Simulation summary

tetragonal Sn₆Ge (space group No. 123) / r²SCAN / magnetization M 0.00 μ_B/atom
Sr3RhO5 (space group P21/m) / r²SCAN (remark: the magnetic order is undecided) / magnetization M 0.11 μ_B/atom